Computed values

According to LAK, MgAl<sub>2</sub> intermetallic (I4<sub>1</sub>/amd, tetragonal) (remark: not checked against measurements) has a ρ₀λ product along a (constant mean free path approximation) of 7.38 ×10⁻¹⁶ Ω m², a ρλ along the c axis at constant λ of 8.63 ×10⁻¹⁶ Ω m² and a directionally averaged resistivity–mean free path product, constant-λ approximation of 7.75 ×10⁻¹⁶ Ω m².

At the r2SCAN level, Zr<sub>5</sub>AgIn<sub>3</sub> intermetallic (P6<sub>3</sub>/mcm, hexagonal) (r2SCAN structure) shows a ρ₀λ product along a (constant mean free path approximation) of 30.9 ×10⁻¹⁶ Ω m², a ρλ along the c axis at constant λ of 9.81 ×10⁻¹⁶ Ω m² and a resistivity-mean free path product ρλ in the constant-λ approximation (from the orientationally averaged conductivity) of 18.0 ×10⁻¹⁶ Ω m².

According to PBEsol, Li<sub>2</sub>Tl intermetallic (Cmcm, orthorhombic) (r2SCAN structure, axes a < c < b) has a ρ₀λ product along a (constant mean free path approximation) of 15.0 ×10⁻¹⁶ Ω m², a resistivity–mean free path product for transport along b, constant-λ approximation of 19.2 ×10⁻¹⁶ Ω m², a ρλ along the c axis at constant λ of 11.2 ×10⁻¹⁶ Ω m² and a resistivity-mean free path product ρλ in the constant-λ approximation (from the orientationally averaged conductivity) of 14.4 ×10⁻¹⁶ Ω m².

At the r2SCAN level, AlTi<sub>2</sub>C MAX phase (P6<sub>3</sub>/mmc, hexagonal) (r2SCAN structure) shows a ρ₀λ product along a (constant mean free path approximation) of 12.4 ×10⁻¹⁶ Ω m², a ρλ along the c axis at constant λ of 51.4 ×10⁻¹⁶ Ω m² and a resistivity-mean free path product ρλ in the constant-λ approximation (from the orientationally averaged conductivity) of 16.6 ×10⁻¹⁶ Ω m².

According to HSE06, MgCu<sub>4</sub>In intermetallic (F-43m, cubic) (remark: not checked against measurements) has a ρ₀λ figure of merit in the constant-mean-free-path approximation of 7.93 ×10⁻¹⁶ Ω m².

According to LAK, A15 Mo3Ge (Pm-3n) (remark: not checked against measurements) has a ρ₀λ figure of merit in the constant-mean-free-path approximation of 9.37 ×10⁻¹⁶ Ω m².

At the r2SCAN level, MnP-type PdGe (Pnma) (r2SCAN structure, axes b < a < c) shows a ρ₀λ product along a (constant mean free path approximation) of 13.1 ×10⁻¹⁶ Ω m², a resistivity–mean free path product for transport along b, constant-λ approximation of 14.4 ×10⁻¹⁶ Ω m², a ρλ along the c axis at constant λ of 19.3 ×10⁻¹⁶ Ω m² and a resistivity-mean free path product ρλ in the constant-λ approximation (from the orientationally averaged conductivity) of 15.2 ×10⁻¹⁶ Ω m².

According to PBEsol, yttrium iridium germanide (YIrGe<sub>2</sub>) (Immm, orthorhombic) (r2SCAN structure, axes a < b < c) has a ρ₀λ product along a (constant mean free path approximation) of 13.4 ×10⁻¹⁶ Ω m², a resistivity–mean free path product for transport along b, constant-λ approximation of 44.7 ×10⁻¹⁶ Ω m², a ρλ along the c axis at constant λ of 46.8 ×10⁻¹⁶ Ω m² and a resistivity-mean free path product ρλ in the constant-λ approximation (from the orientationally averaged conductivity) of 25.3 ×10⁻¹⁶ Ω m².